Simulation summary

compound & symmetry & theory & remark & result \\
\hline
CuMgCl₃ & P2₁/m, #11 & r2SCAN+rVV10 & - & hole eff. mass (b direction) 1.6 m₀; a-axis hole effective mass 3.8 m₀ \\
CeHfF₇ & P2₁, #4 & r2SCAN+U & - & E_f -4.24 eV per atom \\
La4Se5S & Immm & r2SCAN+rVV10 shifted to the HSE06 gap & - & theoretical onset–gap separation (E_onset − E_gap) 0.97 eV; direct-transition absorption onset at α = 10 × 10⁴ cm⁻¹ 3.30 eV; coefficient of direct absorption for 589 nm light 0.090 per μm; limiting efficiency of a 0.5-micrometre-thick solar cell based on the direct absorption spectrum 9.3 % \\
La₂FeCo₂ & Immm, #71 & r²SCAN & - & mean Bader atomic volume of lanthanum 22.9 Å³; mean Bader atomic volume of iron 17.7 Å³; mean Bader atomic volume of cobalt 18.6 Å³ \\
TlBa₂MnCl₈ & P1̄, #2 & r2SCAN+U+rVV10 shifted to the HSE06 gap & - & refractive index n at 43° from [100] (λ = 589 nm) 1.87; refractive index n at 47° from [100] (λ = 589 nm) 2.12; refractive index n for 589 nm light polarised at 44° to the c axis 2.16 \\
Rh₅SnSi & P4/mmm, #123 & r²SCAN & - & modulus of rigidity 81.9 GPa; tensile modulus 219 GPa; Poisson's ratio (μ) 0.34; ρ 10.6 g/cc; B 221 GPa; universal anisotropy factor A_U 0.25 \\
Na2BrCl & R-3m & r²SCAN & - & E_f -1.95 eV per atom \\
Eu₂GeSe₄ & P2₁, #4 & r2SCAN+rVV10 & - & CBM effective mass 1.00 m₀ \\
Na₃AmI₆ & C2, #5 & r2SCAN+rVV10 & - & net magnetic moment μ 0.00 Bohr magnetons per atom \\
Ti₆AuZn & Pm3̄, #200 & r²SCAN & - & Ti 3d PDOS per atom integrated over occupied states 3.0; barycentre of the filled part of the Ti 3d band referenced to the Fermi energy -1.11 eV; Au 5d PDOS per atom integrated over occupied states 9.4; barycentre of the filled part of the Au 5d band referenced to the Fermi energy -5.59 eV; Zn 3d PDOS per atom integrated over occupied states 9.9; barycentre of the filled part of the Zn 3d band referenced to the Fermi energy -7.07 eV \\
CaTi5O11 & Pnma & r²SCAN & - & DOS effective mass m_d* of the conduction band 5.8 m₀; effective density of states in the conduction band at 300 K 3.5e+20 cm^-3; energy separation to the next conduction band 0.00 eV; effective mass of a hole (m*_h) 6.5 m₀; m*_DOS,h 11 m₀; effective density of states in the valence band at 300 K 8.9e+20 cm^-3 \\
Sr₂PdH₆ & I4/mmm, #139 & r²SCAN & - & ε″ (interband, 0.5 eV) 1.8; ε″ (interband, 0.75 eV) 4.0; ε″ (interband, 1 eV) 5.1; ε″ (interband, 1.25 eV) 3.6; ε″ (interband, 1.5 eV) 1.4; ε″ (interband, 2 eV) 0.40 \\
ScHf₃Cu₂ & P4mm, #99 & r²SCAN & - & bulk resistivity times mean free path along the axis where the product is largest 26.8 ×10⁻¹⁶ Ω m²; spin polarization of the current -4 % \\
quadruple perovskite SmCu₃Mn₄O₁₂ & Im3̄, #204 & r2SCAN+U & - & reflectance trough wavelength 580 nm; reflectivity at the dip 21 % \\
TlAuCl₅ & P1̄, #2 & r2SCAN+rVV10 & - & average Tl Bader charge 1.08 e; average Au Bader charge 0.87 e; average Cl Bader charge -0.39 e \\
CaHg₂ & P6/mmm, #191 & r²SCAN & metallic, and in good metals electrons carry most of the heat & Wiedemann–Franz electronic thermal conductivity at 300 K 30 W/(m·K); ratio of bulk modulus to shear modulus 2.26; v_l 2.74 km/s; v_t 1.45 km/s; Debye velocity 1.62 km/s; Debye temperature θ_D 164 K; minimum phonon thermal conductivity 0.37 W/(m·K) \\
Ba5Mn3O12Cl & P63/m & r2SCAN+U & - & elastic stiffness constant C11 93.2 GPa; elastic stiffness constant C12 38.3 GPa; elastic stiffness constant C13 45.8 GPa; elastic stiffness constant C33 118 GPa; elastic stiffness constant C44 28.9 GPa \\
Ag₄BrCl₂F & Pmn2₁, #31 & r2SCAN+rVV10 shifted to the HSE06 gap & - & refractive index n (λ → ∞) 2.09; ε_inf 4.37; refractive index at 589 nm 2.17; zero-frequency electronic birefringence Δn(0) 0.060; 589 nm birefringence 0.079; direct-transition absorption onset at α = 1 × 10⁴ cm⁻¹ 3.42 eV \\
RbTcO₃ & P1̄, #2 & r²SCAN & - & net magnetic moment μ 0.00 Bohr magnetons per atom \\
Ac3CoO6 & Cmc21 & HSE06 & - & maximum absolute site-projected moment within Co spheres 2.86 μ_B; maximum absolute site-projected moment within O spheres 0.26 μ_B \\
Ag6BiCl12 & R-3 & r2SCAN+rVV10 & - & bulk resistivity times mean free path along the axis where the product is largest 114 ×10⁻¹⁶ Ω m²; spin polarization of the current -56 % \\
NiAu₄Zn₃ & P4/mmm, #123 & r²SCAN & - & absorptive part ε_2 of the interband dielectric function averaged from 800 to 2500 nm 37 \\
ZrTiGa₂ & Pmmm, #47 & r²SCAN & - & nearest-neighbour Ga–Ga distance 2.70 angstrom; Ti–Ga nearest-neighbor distance 2.81 angstrom; nearest-neighbour Zr–Zr distance 2.92 angstrom \\
ScMgRhZn & F4̄3m, #216 & r²SCAN & - & Mg–Rh nearest-neighbor distance 2.78 angstrom; Sc–Zn nearest-neighbor distance 2.78 angstrom \\
ScZrRhAu & P4mm, #99 & r²SCAN & - & Au 5d PDOS per atom integrated over occupied states 9.6; barycentre of the filled part of the Au 5d band referenced to the Fermi energy -5.24 eV \\
Ba₂Zr₆BCl₁₇ & I4/m, #87 & r2SCAN+rVV10 & - & theoretical bandgap energy 1.26 eV \\
Mg₆CdIn & P6̄m2, #187 & r²SCAN & - & width of the photon-energy range with hyperbolic dispersion 0.00 eV; absorptive part ε_2 of the interband dielectric function averaged from 800 to 2500 nm 78 \\
Hf₃Ti₄TaN₈ & R3̄m, #166 & r²SCAN & - & R(450 nm) 56 %; R(550 nm) 80 %; R(633 nm) 87 %; R(650 nm) 88 % \\
C14H22O8P2S2 & P-1 & r2SCAN+rVV10 & - & CBM effective mass 13.00 m₀ \\
CaY2Ag6 & P6/mmm & r²SCAN & - & electric field gradient V_zz at Ag 9.99 ×10²¹ V/m²; EFG asymmetry parameter η at the Ag site 0.63 \\
Ti3TeO8 & P1 & r²SCAN & - & elastic stiffness constant C24 2.8 GPa; elastic stiffness constant C25 3.0 GPa; elastic stiffness constant C26 6.7 GPa; elastic stiffness constant C34 -1.2 GPa; elastic stiffness constant C35 0.1 GPa; elastic stiffness constant C36 0.0 GPa \\
HfVMo & Imma, #74 & r²SCAN & - & bulk modulus B_0 184 GPa \\